When the band of the Si-O stretch of OH bonded to Si (mixed with the symmetric Si-O stretch of OH bonded to Si; motion of the slab's own bonds; the 3rd highest in wavenumber of 3 such; one mode per cell) at the reacting site after the step O-H* + SiMe3Cl → O-SiMe3* + HCl on amorphous SiO2 with 4.1 OH per nm² (1.5 nm² cell) is calculated with PBEsol (remark: not checked against measurements; one small patch, and a learned potential made the glass; the product may have lower forms; rough, from few k-points), the infrared intensity (per cell, summed over both in-plane directions) is 57 km/mol.

When the band of the antisymmetric Ge-H stretch of GeH3 bonded to Si (one mode per cell) at the reacting site after the step Ge2H6(g) → GeH3* + GeH3* (at two bonded surface atoms (bare Si and bare Ge)) on otherwise hydrogen-covered silicon (110) face (A_cell = 1.3 nm²) is calculated with PBEsol (remark: not checked against measurements; the product may have lower forms; rough, from few k-points), the infrared intensity (per cell, summed over both in-plane directions) is 120 km/mol.

We ran PBEsol on the band of the Si-N stretch of NH2 bonded to Hf and Si (4 modes per cell) at the reacting site before the step N-H* + N-HfCl3* → (N)2HfCl2* + HCl (earlier: HfCl4 binds at N-H and loses Cl as HCl) on β-Si3N4(0001) with 6.0 NH2 and 6.0 NH per nm² (1.5 nm² cell) (remark: not checked against measurements; rough, from few k-points) and found that its infrared intensity (per cell, summed over both in-plane directions) is 850 km/mol.